Computed values

We ran GGA-PBEsol on half-Heusler NbIrGe (F-43m) and found that its computed E_g is 0.59 eV.
When orthorhombic AuLaSSrTe2 (No. 63) (+0.8% biaxial strain in the (001) plane) is calculated with HSE06, the computed E_g is 1.44 eV.
We ran HISS on tetragonal intermetallic CsKIn2Pb2 (No. 99) and found that its computed E_g is 0.00 eV.
When trigonal molybdenum chloride MoCl6 (No. 162) (at 1.5 GPa) is calculated with HSE06+D3, the computed E_g is 1.82 eV.
When monoclinic Ag2B2SSeTe2 (No. 5) is calculated with HSE06, the computed E_g is 1.64 eV.
When rhombohedral Cd2S2Se3Zn3 (No. 160) is calculated with GGA-PBEsol, the computed E_g is 0.68 eV.
When Be4Mg3Se2Te5 (R3m) is calculated with AM05, the computed E_g is 1.66 eV.
When BaLa2Se3 (P-3m1) (+2.4% shear strain between [11-20] and [0001]) is calculated with TASK, the computed E_g is 0.00 eV.
We ran SCAN0 on Mg2ZrO4 (Pbam) (on the lattice of Mg2TiO4) and found that its computed E_g is 6.50 eV.
We ran r²SCAN on orthorhombic ordered Mg0.75Zn0.25O (No. 65) (+1% biaxial strain in the (001) plane) and found that its computed E_g is 4.08 eV.
We ran GGA-PBEsol on hexagonal cerium copper silicide CeCuSi (No. 194) and found that its computed E_g is 0.00 eV.
We ran optPBE-vdW on monoclinic MoN2RuTiV (No. 5) and found that its computed E_g is 0.00 eV.
When monoclinic AlGa4InNSb5 (No. 8) is calculated with HSE06, the computed E_g is 0.00 eV.
When Rb2LiRhF6 (Fm-3m) is calculated with HSE06, the computed E_g is 4.44 eV.
We ran HSE06 on tetragonal Cd2OTe (No. 122) (-1.5% biaxial strain in the (001) plane) and found that its computed E_g is 0.48 eV.
When monoclinic Pt4SSe4Te3 (No. 8) is calculated with HSE06+D3(BJ), the computed E_g is 0.00 eV.